Computed values

Q: What does DFT (PBEsol) give for the band of the antisymmetric C-H stretch of CH2 bonded to two C (one mode per cell) at the reacting site after the step Ru(chd)(CO)3 → Ru(chd)(CO)2* + CO (chd = 1,3-cyclohexadiene) on α-cristobalite SiO2(101) slab bearing 4.9 single silanols (≡Si-OH) per square nanometer of surface (1.6 nm² cell) (remark: the product may have lower forms)?
A: The mean length of the stretching bonds is 1.104 Å.